Calculations on scandium replacing lanthanum (ScLa) in La₂RhCo₃As₄ (space group P-4m2) (with 12.5% scandium) with PBEsol yield a mean density of states in a window of roughly ±0.4 eV centred on EF of 0.612 states/eV per atom and a spin polarisation near the Fermi level of 5.03 %.
Calculations on selenium replacing sulfur (SeS) in Y₄SnN₂S (space group P-6m2) (1 in every 4 substituted) with r2SCAN yield a mean density of states in a window of roughly ±0.4 eV centred on EF of 0.321 states/eV per atom.
Calculations on a neutral N interstitial in La3Ir4P4 (space group Immm) (33-atom cell) with r2SCAN+SOC yield a mean density of states in a window of roughly ±0.4 eV centred on EF of 0.370 states/eV per atom.
With vdW-DF3-opt1, we obtain for 9R-barium ruthenate (space group R-3m) a mean density of states in a window of roughly ±0.4 eV centred on EF of 0.606 states/eV per atom.
With MS-B86bl, we obtain for LaPd3In2 (space group P63/mmc) a mean density of states in a window of roughly ±0.4 eV centred on EF of 0.531 states/eV per atom.
Calculations on a neutral native magnesium interstitial (Mgᵢ) in Mg₂Rh₂Zn (space group P4/mbm) (40-site supercell) with HSE06 yield a mean density of states in a window of roughly ±0.4 eV centred on EF of 0.210 states/eV per atom.
Calculations on CoPdNiSi6 (space group P3m1) with HSE06 (remark: doubtful) yield a mean density of states in a window of roughly ±0.4 eV centred on EF of 0.151 states/eV per atom.
With r2SCAN+SOC, we obtain for Hf₄FeCu₃ (space group Pmmm) a mean density of states in a window of roughly ±0.4 eV centred on EF of 0.813 states/eV per atom.